Calculated properties

Q: What does r²SCAN shifted to the HSE06 gap give for Sr2UN3 (Fddd)?
A: The refractive index for 589 nm light polarised parallel to the a-axis is 2.62, the RI at 589 nm (along b) is 2.62 and the c-axis refractive index at 589 nm is 2.66.

Task: estimate the r²SCAN result for Be2TeSe (I-42d).
Answer: modulus of rigidity 49.0 GPa, E 119 GPa, negative ratio of transverse to axial strain 0.21, ρ 4.71 g/cm^3, bulk modulus (K) 68.4 GPa and elastic anisotropy (universal index) 0.34